Computed values

Task: estimate the DFT (PBEsol) result for palladium on the platinum site (PdPt) in Mo5RuPtAl in Pmm2 (substitution level 1/4).
Answer: substitution energy E_sub 0.73 eV

Task: estimate the vdW-DF2 result for germanium on the ruthenium site (GeRu) in rutile-type ruthenium oxide (substitution level 1/8) (remark: doubtful: it includes the strain energy of another functional's geometry).
Answer: substitution energy E_sub -0.34 eV

Task: estimate the AM05 result for silicon on the indium site (SiIn) (next to 8 In and 4 Sn) in In3Sn4 in I4/mmm (substitution level 1/15) (remark: doubtful: it includes the strain energy of another functional's geometry).
Answer: substitution energy E_sub 0.82 eV

Q: What does DFT (r2SCAN) give for germanium on the tin site (GeSn) (site 5 of 5) in Sn5S9Se in P3m1 (substitution level 1/15) (remark: doubtful: it includes the strain energy of another functional's geometry)?
A: The substitution energy E_sub is 0.96 eV.